{"formula": "Nb", "sg": "Im-3m", "case": "Si migration by the interstitial mechanism", "xc": "RPBE on r²SCAN geometries", "remark": "the same calculation in r2SCAN missed its lab check", "energy of the highest saddle above the substitutional guest [eV]": 2.79}
{"formula": "cubic elemental tantalum", "sg": "Im3̄m, cubic", "case": "Mn hopping between interstitial positions", "xc": "optB86b-vdW on r²SCAN geometries", "remark": "the same calculation in r2SCAN missed its lab check; a lower path may be missing", "energy of the highest saddle above the substitutional guest [eV]": 3.20}
{"formula": "hexagonal zirconium", "sg": "P6₃/mmc, hexagonal", "case": "Co hopping between interstitial positions", "xc": "DFT (r2SCAN)", "remark": "this method missed its lab check; a lower path may be missing", "energy of the highest saddle above the substitutional guest [eV]": 0.36}